Computed values

Within HSE06+D3, C10H8I2N2Pt (C2/c) (remark: doubtful) is found to have an electron band mass of 2.63 m₀. tetragonal Ag<sub>3</sub>Zn<sub>2</sub>F<sub>7</sub> (I4/mmm, No. 139) (at 8 GPa) was studied in r²SCAN, where its electron band mass equals 0.43 m₀. Within GGA-PBEsol, rhombohedral ordered Sc<sub>0.6</sub>In<sub>0.2</sub>Al<sub>0.2</sub>N (R3m, No. 160) (-1.5% biaxial strain in the (10-10) plane) (remark: doubtful) is found to have an electron band mass of 0.44 m₀. 2H-WSe<sub>2</sub> (+2.25% shear strain between [1-100] and [11-20]) was studied in rev-vdW-DF2 (remark: doubtful), where its electron band mass equals 0.48 m₀. Al4B3P3As4 (R3m) (+0.75% uniaxial strain along [0001]) was studied in GGA-PBEsol (remark: doubtful: the gap is so narrow that the bands may be inverted), where its electron band mass equals 0.32 m₀. Within rVV10, triclinic C<sub>10</sub>H<sub>4</sub>N<sub>2</sub>S<sub>2</sub> (P-1, No. 2) (-1% biaxial strain in the (010) plane) (remark: doubtful) is found to have an electron band mass of 1.97 m₀. orthorhombic N<sub>3</sub>Br (Cmc2<sub>1</sub>, No. 36) (at 4 GPa) was studied in DFT-LDA, where its electron band mass equals 0.94 m₀. Within r2SCAN+D3(BJ), C12H14N4O6Hg (P-1) (on the lattice of C12H14N4O6Zn) is found to have an electron band mass of 1.78 m₀. rock-salt CaO (Fm-3m, No. 225) (-1.2% biaxial strain in the (110) plane) was studied in GLLB-SC (remark: doubtful), where its electron band mass equals 0.63 m₀. In the lab, unstrained CaO (phase not stated) shows an electron mass of 0.68 m_e (700 to 800 K, polaron, Hall mobility). trigonal Sr<sub>3</sub>Ga<sub>3</sub>Ge<sub>2</sub>TaO<sub>14</sub> (P321, No. 150) (+1% biaxial strain in the (0001) plane) was studied in GGA-PBEsol, where its electron band mass equals 0.41 m₀. triclinic C<sub>2</sub>H<sub>7</sub>N<sub>3</sub>S<sub>2</sub> (P-1, No. 2) was studied in r2SCAN+D3(BJ), where its electron band mass equals 1.70 m₀. Within HSE06+D3, triclinic C<sub>10</sub>H<sub>10</sub>O<sub>4</sub>Se<sub>2</sub> (P-1, No. 2) (on the lattice of C10H10O4S2) is found to have an electron band mass of 1.47 m₀. Within r2SCAN+SOC, CdHgS2 (Pna21) (+1.5% biaxial strain in the (001) plane) is found to have an electron band mass of 0.08 m₀. Within rVV10, C2F6Zn (P21/c) (at 2 GPa) (remark: doubtful) is found to have an electron band mass of 2.14 m₀. PbMgSe2 (Cm) was studied in GGA-PBEsol, where its electron band mass equals 0.21 m₀. trigonal SrBi<sub>2</sub>O<sub>6</sub> (P-31m, No. 162) (at 7.5 GPa) was studied in GGA-PBEsol, where its electron band mass equals 0.36 m₀.